formula; space group; system; method; remark; result
SrSbS₂I; P2₁/m; (010) slab, d_slab = 13.1 Å; r2SCAN; doubtful: it includes the strain energy of another functional's geometry; surface energy σ 0.25 J/m2
SrPdAu₄ intermetallic; P6̄m2; -; HSE06; doubtful; N(E) within ~0.4 eV of E_F 0.208 states/eV per atom
Cd₃HgS₂Te₂; P3m1; (112̄0) slab, d_slab = 8.7 Å; r²SCAN+D3(BJ); -; IP 5.65 eV
CoPtNi₃Al₃ intermetallic; P4mm; neutral Ni-on-Co antisite defect, 32 atoms per supercell; r²SCAN+rVV10; -; N(E) within ~0.4 eV of E_F 0.667 states/eV per atom
V₇Ir intermetallic; I4/mmm; neutral vanadium-on-Ir antisite defect, V-rich environment, 32 atoms per supercell; PET-OMat-S (machine-learned potential); -; energy of formation -0.17 eV
monoclinic LaTaO4; P21/c; Sn substituting for Ta, 25% Sn; PBEsol; -; "total spin moment m_s of the cell 0.953 μ_B; highest spin moment of any atom 0.145 μ_B"
Mg₂BiSbN₄; Pmn2₁; -; HSE06; -; calculated energy gap 1.57 eV
strontium silver telluride SrAg₂Te₂; I4/mmm; (100) slab, d_slab = 8.4 Å; rSCAN; doubtful: it includes the strain energy of another functional's geometry; surface energy σ 0.55 J/m2
SnBr₂ (tin(II) bromide); Pnma; neutral Br vacancy (2-fold site), 24 atoms per supercell; r2SCAN; -; "total spin moment m_s of the cell 1 μ_B; highest spin moment of any atom 0.178 μ_B"
Hf5S3Se5Te2; P3m1; I substituting for Se (site 2 of 5), 1 in 15; TM; -; N(E) within ~0.4 eV of E_F 0.240 states/eV per atom
CsRb3Cd2Sn2; Pm; -; r2SCAN; -; "cell parameter a 7.152 Å; unit cell dimension b 6.785 Å; lattice constant c 7.413 Å"
juangodoyite Na₂CuC₂O₆; -; substitutional Mn impurity at the Na site, substituted fraction x = 1/8; r2SCAN; doubtful: it includes the strain energy of another functional's geometry; substitution energy 1.25 eV